Calculated properties

We ran MACE-MPA-0 (machine-learned potential) on ZrRuNiZn (F-43m) and found that its shear modulus (Hill average) is 44.98 GPa, its Young's modulus (Hill average) is 123.5 GPa, its elastic constant C11 is 187.8 GPa, its elastic constant C12 is 148.4 GPa, its elastic constant C44 is 77.39 GPa and its Poisson's ratio (Hill average) is 0.373.
When AuLi$_2$NaO (P4/mmm, no. 123) is calculated with SevenNet-l3i5+D3(BJ) (machine-learned potential), the shear modulus (Hill average) is 26.69 GPa, the Young's modulus (Hill average) is 66.57 GPa, the elastic constant C11 is 85.87 GPa, the elastic constant C12 is 45.73 GPa, the elastic constant C13 is 16.42 GPa and the elastic constant C33 is 73.85 GPa.
When Ag2HgSnTe4 (I-42m) is calculated with PET-OMat-S (machine-learned potential), the shear modulus (Hill average) is 12.23 GPa, the Young's modulus (Hill average) is 32.92 GPa, the elastic constant C11 is 45.28 GPa, the elastic constant C12 is 31.31 GPa, the elastic constant C13 is 30.91 GPa and the elastic constant C33 is 44.06 GPa.
We ran PET-OMat-S (machine-learned potential) on Mo$_3$TaW$_2$ (P4mm, no. 99) and found that its shear modulus (Hill average) is 111.6 GPa, its Young's modulus (Hill average) is 292.4 GPa, its elastic constant C11 is 439.1 GPa, its elastic constant C12 is 166.1 GPa, its elastic constant C13 is 167.1 GPa and its elastic constant C33 is 431.4 GPa.
When MoSi$_2$V (Pmm2, no. 25) is calculated with PET-OMAD-S (machine-learned potential), the shear modulus (Hill average) is 47.99 GPa, the Young's modulus (Hill average) is 132.6 GPa, the Poisson's ratio (Hill average) is 0.382, the longitudinal speed of sound in a polycrystal is 6.367 km/s, the transverse speed of sound in a polycrystal is 2.787 km/s and the elastic Debye temperature is 392.1 K.
We ran PET-OMAD-S (machine-learned potential) on CaLi$_4$Sb$_2$ (R-3m, no. 166) and found that its shear modulus (Hill average) is 25.68 GPa, its Young's modulus (Hill average) is 60.70 GPa, its elastic constant C11 is 78.97 GPa, its elastic constant C12 is 13.34 GPa, its elastic constant C13 is 10.81 GPa and its elastic constant C33 is 60.91 GPa.
We ran MACE-MPA-0 (machine-learned potential) on CrPb$_4$ (Im-3m, no. 229) (remark: not the ground state) and found that its shear modulus (Hill average) is 11.16 GPa, its Young's modulus (Hill average) is 29.91 GPa, its elastic constant C11 is 67.95 GPa, its elastic constant C12 is 12.67 GPa, its elastic constant C44 is 5.43 GPa and its Poisson's ratio (Hill average) is 0.340.
We ran MACE-MPA-0 (machine-learned potential) on MoAu5 (Cmmm) (remark: not the ground state) and found that its shear modulus (Hill average) is 31.76 GPa, its Young's modulus (Hill average) is 88.79 GPa, its Poisson's ratio (Hill average) is 0.398, its longitudinal speed of sound in a polycrystal is 3.331 km/s, its transverse speed of sound in a polycrystal is 1.372 km/s and its elastic Debye temperature is 177.3 K.
We ran MACE-MPA-0 (machine-learned potential) on CuIr (Pm-3m, no. 221) and found that its shear modulus (Hill average) is 65.76 GPa, its Young's modulus (Hill average) is 180.1 GPa, its elastic constant C11 is 250.8 GPa, its elastic constant C12 is 219.1 GPa, its elastic constant C44 is 151.6 GPa and its Poisson's ratio (Hill average) is 0.369.
We ran PBEsol on NNaSeSr$_2$ (P4/mmm, no. 123) and found that its shear modulus (Hill average) is 34.49 GPa, its Young's modulus (Hill average) is 83.26 GPa, its elastic constant C11 is 111.3 GPa, its elastic constant C12 is 23.90 GPa, its elastic constant C13 is 15.98 GPa and its elastic constant C33 is 94.47 GPa.
When ordered In$_{0.25}$Al$_{0.75}$Bi (P3m1, no. 156) is calculated with SevenNet-l3i5 (machine-learned potential), the shear modulus (Hill average) is 9.26 GPa, the Young's modulus (Hill average) is 25.57 GPa, the elastic constant C11 is 50.21 GPa, the elastic constant C12 is 32.65 GPa, the elastic constant C13 is 26.51 GPa and the elastic constant C33 is 50.10 GPa.
We ran SevenNet-0+D3(BJ) (machine-learned potential) on Ba$_2$CdF$_6$ (P-3m1, no. 164) and found that its shear modulus (Hill average) is 27.05 GPa, its Young's modulus (Hill average) is 71.31 GPa, its elastic constant C11 is 87.69 GPa, its elastic constant C12 is 40.17 GPa, its elastic constant C13 is 58.47 GPa and its elastic constant C33 is 115.7 GPa.
When Ag$_2$BeGeSe$_4$ (I-42m, no. 121) is calculated with PBEsol, the shear modulus (Hill average) is 20.09 GPa, the Young's modulus (Hill average) is 54.37 GPa, the elastic constant C11 is 71.11 GPa, the elastic constant C12 is 52.41 GPa, the elastic constant C13 is 54.53 GPa and the elastic constant C33 is 100.1 GPa.
We ran PET-OMAD-S (machine-learned potential) on Hg$_5$MgS$_5$Se (Cm, no. 8) and found that its shear modulus (Hill average) is 14.35 GPa, its Young's modulus (Hill average) is 39.64 GPa, its highest zone-centre vibration of the computed cell is 334.2 cm⁻¹, its Poisson's ratio (Hill average) is 0.382, its longitudinal speed of sound in a polycrystal is 3.295 km/s and its transverse speed of sound in a polycrystal is 1.441 km/s.
We ran MACE-MPA-0 (machine-learned potential) on ordered Cd$_{0.25}$Hg$_{0.25}$Zn$_{0.5}$S (R3m, no. 160) and found that its shear modulus (Hill average) is 21.54 GPa, its Young's modulus (Hill average) is 57.38 GPa, its elastic constant C11 is 88.89 GPa, its elastic constant C12 is 39.94 GPa, its elastic constant C13 is 36.37 GPa and its elastic constant C33 is 110.5 GPa.
We ran PBEsol on HP3-S$_2$Si and found that its shear modulus (Hill average) is 19.40 GPa, its Young's modulus (Hill average) is 46.98 GPa, its elastic constant C11 is 54.57 GPa, its elastic constant C12 is -3.38 GPa, its elastic constant C13 is 26.59 GPa and its elastic constant C33 is 48.29 GPa.